{"compound": "interfacial Ga_Si in the abrupt model of SiO2 on Si(110)", "system": "1.59×10¹⁴ per cm²", "method": "r2SCAN meta-GGA", "remark": "includes band bending; an idealized interface; this method failed its lab check", "potential step from the dopant (rise of SiO2's bands against Si's) [eV]": 0.23}
{"compound": "interfacial As_Si in the abrupt model of SiO2 on Si(111)", "system": "1.95×10¹⁴ per cm²", "method": "r2SCAN meta-GGA", "remark": "includes band bending; an idealized interface; this method failed its lab check", "potential step from the dopant (rise of SiO2's bands against Si's) [eV]": -0.78}